DFT results

Formula, Symmetry, System, measured, Theory, Remark, Result
monoclinic SrBaSb2As2, "Pm, #6", -, -, MACE-MPA-0 (machine-learned potential), -, compression modulus 33 GPa
trigonal zirconium niobium tungsten sulfide ZrNb2WS8, "P3m1, #156", -, -, HSE06+D3(BJ), -, E_form -1.2 eV atom⁻¹
Ta, Im-3m, +1.2% uniaxial strain along [111], "unstrained Ta (body-centered cubic, Im-3m): resistivity 13.5 μΩ cm (293 K)", r2SCAN, -, intrinsic resistivity at 300 K 15 μΩ-cm
trigonal Ti2CrSiC4, "P3m1, #156", -, -, HSE06, -, largest on-site spin moment 2.083 μB
cubic francium molybdenum silver bromide Fr2MoAgBr6, "Fm-3m, #225", -, -, HSE06, -, calculated band-gap energy 2.1 eV
monoclinic Ba2GeTe4, "P21/m, #11", -, -, PBEsol+D3(BJ), -, m_h* (harmonic average over directions) 0.291 m0
orthorhombic In2AsSb, "Pmm2, #25", -, -, PBEsol, -, E_form -0.1 eV atom⁻¹
monoclinic magnesium silver indium silicide MgAgInSi, "Cm, #8", -, -, LDA, -, mean atomic volume 20 Å³/atom
cubic BaSiF6, "Fm-3m, #225", -, -, r2SCAN+D4, -, calculated smallest valence-to-conduction band gap at the same k-point 7.793 eV
monoclinic tantalum zirconium silicide TaZrSi4, "Cm, #8", -, -, LDA (VWN), -, density of electronic states g(E) within roughly 0.2 eV on either side of the Fermi level 0.473 states/eV per atom
hexagonal Zr6HfAl intermetallic, "P-6m2, #187", -, -, r2SCAN, without LO-TO splitting, highest phonon wavenumber at q = 0 (without LO–TO splitting) 239 cm⁻¹
CaLa2Zn, P4/mmm, -, -, HSE06, -, density of electronic states g(E) within roughly 0.4 eV on either side of the Fermi level 0.789 states/eV per atom
tetragonal Pd4Ni intermetallic, "I4/mmm, #139", -, -, r2SCAN, -, density of electronic states g(E) within roughly 0.2 eV on either side of the Fermi level 1.032 states/eV per atom; spin polarisation near the Fermi level -58.47 %; modulus of rigidity (Hill average) 64.48 GPa; isotropic Young's modulus in the Voigt–Reuss–Hill (VRH) scheme 173.4 GPa; c11 278.9 GPa; c12 113.7 GPa
B5N2P2Sb, R3m, -, -, r2SCAN, without LO-TO splitting, highest phonon wavenumber at q = 0 (without LO–TO splitting) 1012 cm⁻¹
orthorhombic Ta3WCo2 intermetallic, "Fmm2, #42", -, -, MACE-MPA-0 (machine-learned potential), -, mean atomic volume 15 Å³/atom
orthorhombic Ru4Sr2Ge2AsP, "Amm2, #38", "under biaxial strain of +2% in the (100) plane, other dimensions fixed", -, PBEsol, doubtful, density of electronic states g(E) within roughly 0.2 eV on either side of the Fermi level 0.447 states/eV per atom